First-principles data

| Crystal | Space group | System | Theory | Remark | Energy per atom referenced to the P-6m2-ordered phase with 12% unlike pairs [meV per atom] |
|---|---|---|---|---|---|
| WMoN2 | P-6m2 | P-6m2 order with 6% unlike pairs | SCAN | doubtful: it includes the strain energy of another functional's geometry | 2.151 |